Calculated properties

DFT-r2SCAN run on SrCa₄CdSe₆ (C2/m) (remark: without LO-TO splitting) finished: highest zone-center phonon = 234 cm-1
PET-OMAD-S (machine-learned potential) run on GaAgTe₄ (P2/m), at 1 GPa (remark: without LO-TO splitting) finished: highest zone-center phonon = 169 cm-1
DFT-r2SCAN run on ordered Mg₀.₂₅Cd₀.₇₅Te (P3m1), +2% uniaxial strain along [1-100] (remark: without LO-TO splitting) finished: highest zone-center phonon = 256 cm-1
PET-OMat-S (machine-learned potential) run on MgCd₃SeTe₃ (R3m), +3.6% shear strain between [11-20] and [0001] (remark: without LO-TO splitting) finished: highest zone-center phonon = 244 cm-1